First-principles data

tetragonal NbNi₂Zn₃ (space group P4/mmm) was studied in PET-OMat-S (machine-learned potential) (remark: without LO-TO splitting), where its maximum zone-center phonon frequency (no LO-TO splitting) equals 239 cm^-1.
Within HSE06+D3, monoclinic TeSe₂ (space group C2) (-1% uniaxial strain along [010]) is found to have a calculated band gap of 1.57 eV.
Within DFT-PBEsol, KClF2 (space group C2/m) is found to have a lowest zone-center optical phonon frequency (negative if imaginary) of 91.87 cm^-1, a mean clamped-ion dielectric constant of 2.129 and a long-wavelength refractive index n∞ averaged over polarisation directions of 1.459.
monoclinic Fe₃Pt₆MnNi₂ (space group C2/m) was studied in DFT-PBEsol (remark: not the ground state), where its calculated band gap equals 0.00 eV.
Within WC, hexagonal NaCdP (space group P6̄m2) is found to have an E_f of -0.24 eV atom⁻¹.
In experiments on unstrained Li2O (Fm-3m), the band gap is 8.0 eV (single crystal). Li2O (space group Fm-3m) (+2.4% uniaxial strain along [110], other dimensions held) was studied in PBE0, where its calculated band gap equals 7.26 eV.
Within DFT-HSE06, chalcopyrite copper gallium diselenide (-1.6% uniaxial strain along [100]) is found to have a lowest zone-center optical phonon frequency (negative if imaginary) of 63.84 cm^-1.
Within DFT-r2SCAN, monoclinic NbP₂ (niobium diphosphide) (space group C2/m) (+1% biaxial strain in the (001) plane) is found to have a strain-induced change in total energy of 3.062 meV per atom and a mean in-plane stress (negative in compression) of 3.022 GPa.
orthorhombic InGa₂AlAs₄ (space group Amm2) (-3% uniaxial strain along [100]) was studied in PET-OMat-S (machine-learned potential), where its cell volume per atom equals 24.8 Å^3/atom.
Within SevenNet-l3i5 (machine-learned potential), zinc-blende indium nitride (-4.5% biaxial strain in the (110) plane) is found to have a lowest zone-center optical phonon frequency (negative if imaginary) of 443.2 cm^-1.
orthorhombic TiPt₅ (space group Cmmm) was studied in DFT-PBEsol, where its cell volume per atom equals 14.9 Å^3/atom.
Within r2SCAN+rVV10, orthorhombic Ti₆Nb₂MoNi₃ (space group Cmmm) is found to have a calculated band gap of 0.00 eV.
orthorhombic ScGa₂AlN₄ (space group Pmm2) (+1% uniaxial strain along [100]) was studied in DFT-PBEsol, where its strain-induced change in total energy equals 0.858 meV per atom and its uniaxial stress (tension positive) equals 2.369 GPa.
rhombohedral Ti₂Ge₅C₇ (space group R3m) was studied in DFT-HSE06, where its calculated band gap equals 1.49 eV.
tetragonal CdSb₂ (space group I4₁22) (+0.75% biaxial strain in the (110) plane) was studied in DFT-PBEsol, where its cell volume per atom equals 30.9 Å^3/atom.
Within WC, tetragonal BaAgCuAs₂ (space group I4̄m2) (on the lattice of BaMgCuAs2) is found to have a D(E) averaged from about 0.2 eV below to about 0.2 eV above EF of 0.523 states/eV per atom.
Within DFT-PBEsol, trigonal CdZn₂SeTe₂ (space group P3m1) is found to have an E_f of -0.43 eV atom⁻¹.
Within DFT-HSE06, cubic RhSn₂ (space group Fm3̄m) is found to have a D(E) averaged from about 0.2 eV below to about 0.2 eV above EF of 0.303 states/eV per atom and an average electron speed at the Fermi level of 10.35 10⁵ m/s.
Within MACE-MPA-0 (machine-learned potential), Zr3PdPtNiAl3 (space group P-6) is found to have a cell volume per atom of 17.3 Å^3/atom.
Within GFN1-xTB (tight binding), orthorhombic B₅N₄Sb (space group Imm2) is found to have a cell volume per atom of 7.9 Å^3/atom.
In experiments on unstrained Fe3Al (DO3, Fm-3m), a = 5.78 Å (given for 25-35 at.% Al) and the density is 6720 kg/m³ (nominal Fe3Al, alloy listed with about 2.5 wt% Cr and 1 wt% Nb). D03-ordered triiron aluminide (+1.2% biaxial strain in the (111) plane) was studied in DFT-r2SCAN, where its unit-cell edge length a equals 5.816 Å, its volumetric mass density equals 6.570 g/cm^3, its average nearest-neighbor distance equals 2.480 Å, its minimum first-shell distance around Fe equals 2.479 Å, its longest Fe–neighbour distance in the first coordination sphere equals 2.531 Å and its (111) out-of-plane strain equals -0.991 %.
tetragonal SrYGa (space group I4/mmm) was studied in BEEF-vdW, where its E_f equals -0.35 eV atom⁻¹.
monoclinic Ga₂Al₂P₃Sb (space group Cm) was studied in DFT-PBEsol (remark: doubtful), where its electron effective mass equals 0.17 mₑ.
rhombohedral In₂Ga₃AsP₄ (space group R3m) was studied in PET-OMat-S+D3(BJ) (machine-learned potential), where its lowest zone-center optical phonon frequency (negative if imaginary) equals 35.61 cm^-1, its orientation-averaged phonon thermal conductivity at 300 K equals 13.48 W/mK, its 300 K lattice thermal conductivity (LTC) transverse to the c axis equals 15.88 W/mK and its orientation-averaged phonon thermal conductivity at 300 K for isotopically pure material equals 13.73 W/mK.